An ordered monolayer of the thiol C12H23F3S (R-SH → RS* + ½ H2, R = 12,12,12-trifluorododecyl) on bare Cu(111) (4.55 molecules per nm², 1 per cell) was studied in BEEF-vdW on rev-vdW-DF2 geometries (remark: not checked against measurements; without the metal adatoms that real thiolates bind), where its reaction energy per molecule (from the uncoated surface and the gas, negative if favourable) equals -1.51 eV. An ordered monolayer of the thiol C2H6S (R-SH → RS* + ½ H2, R = ethyl) on bare Ru(0001) (3.97 molecules per nm², 1 per cell) was studied in BEEF-vdW on rev-vdW-DF2 geometries (remark: not checked against measurements), where its reaction energy per molecule (from the uncoated surface and the gas, negative if favourable) equals -1.83 eV and its work function of the uncoated surface equals 5.23 eV. Within BEEF-vdW on rev-vdW-DF2 geometries, an ordered monolayer of the amine C18H39N (R-NH2 → RNH2*, R = octadecyl) on Co(0001) (clean surface) (surface density 3.81 molecules per nm², 1 in each cell) (remark: not checked against measurements) is found to have a reaction energy per molecule (from the uncoated surface and the gas, negative if favourable) of -1.18 eV and a work function of the uncoated surface of 5.13 eV. Within r2SCAN+rVV10 on rev-vdW-DF2 geometries, an ordered monolayer of the thiol C11H24OS (R-SH → RS* + H*, R = 11-hydroxyundecyl, H* on a surface anion) on clean (0001) facet of α-phase Al2O3 (surface density 5.11 molecules per nm², 1 in each cell) (remark: not checked against measurements) is found to have a reaction energy per molecule (from the uncoated surface and the gas, negative if favourable) of -2.40 eV. An ordered monolayer of the phosphonic acid C12H27O3P (R-PO(OH)2 → RPO3H* + H*, R = dodecyl, H* on a surface anion) on pristine anatase TiO2(101) (surface density 3.45 molecules per nm², 2 in each cell) was studied in optB88-vdW on rev-vdW-DF2 geometries (remark: not checked against measurements), where its reaction energy per molecule (from the uncoated surface and the gas, negative if favourable) equals -3.60 eV. An ordered monolayer of the alkyne C14H26 (R-C≡CH → RCC* + ½ H2, R = dodecyl) on adsorbate-free TiN(100) (surface density 3.2 molecules per nm², 2 in each cell) was studied in BEEF-vdW on rev-vdW-DF2 geometries (remark: not checked against measurements), where its reaction energy per molecule (from the uncoated surface and the gas, negative if favourable) equals -0.90 eV and its work function of the uncoated surface equals 3.14 eV. An ordered monolayer of the alcohol C10H5F17O (R-OH → RO* + H*, R = 1H,1H,2H,2H-perfluorodecyl, H* on a surface anion) on bare monoclinic HfO2(-111) (3.44 molecules per nm², 3 per cell) was studied in BEEF-vdW on rev-vdW-DF2 geometries (remark: not checked against measurements; protons moved, so the layer isn't quite the equation's product), where its reaction energy per molecule (from the uncoated surface and the gas, negative if favourable) equals -1.91 eV. Within BEEF-vdW on rev-vdW-DF2 geometries, an ordered monolayer of the phosphonic acid C6H7O3P (R-PO(OH)2 → RPO3H* + ½ H2, R = phenyl) on W(110) (clean surface) (surface density 4.72 molecules per nm², 2 in each cell) (remark: not checked against measurements) is found to have a reaction energy per molecule (from the uncoated surface and the gas, negative if favourable) of -2.54 eV and a work function of the uncoated surface of 5.05 eV.